{"compound": "Zr3GeN2", "space_group": "P63/mmc", "system": "Nb atom occupying a Zr lattice site (3-fold site), 1 in 18", "method": "PET-OMat-S (machine-learned potential)", "substitution energy [eV]": 1.02}
{"compound": "Sc6AlN7", "space_group": "R-3", "system": "C atom occupying a N lattice site (next to 6 Sc), 1 in 14", "method": "PBEsol", "substitution energy [eV]": 4.10}